bare Cu₂O (111) substrate, C atom (in C5H8N2; bonded to 3 H and N; one of 2 alike) of reacted 1,3-dimethylimidazol-2-ylidene (turned into C5H8N2O (with O from the slab, with no bond to the surface)), coverage 0.81 per nm² by r²SCAN+rVV10 (remark: another termination may be more stable; the surface is metastable, as it has a lower form; includes a rearrangement of the slab; other products may be lower) => r(C-H) 1.09 Å, r(C-N) 1.45 Å, height z (z = 0 at the top heavy atom of the adsorbate-free surface) 2.2 Å